Calculated properties

A titanium-site vacancy (V(Ti)) in tetragonal SrTiO3 (charge -3, spin 1/2, about C1 symmetry, nucleus: Sr with 12 O at 2.44 to 2.97 Å, 2.44 Å from the atom with the most spin, mean of 2 alike) was studied in r²SCAN on HSE06 geometries (remark: this charge is never the stable one; some of the distortion may be the host's own; the isotropic part lacks core polarization), where its isotropic ⁸⁷Sr hyperfine coupling constant equals 4.44 MHz and its axial part (A∥ − A_iso)/2 of the ⁸⁷Sr hyperfine interaction equals -0.24 MHz.